Calculated properties

Calculations on Ca5MgSe6 (Cm) with rMS-RPBEl (remark: doubtful: it includes the strain energy of another functional's geometry) yield an energy of mixing from MgSe and CaSe in the F-43m structure of 14.02 meV/atom.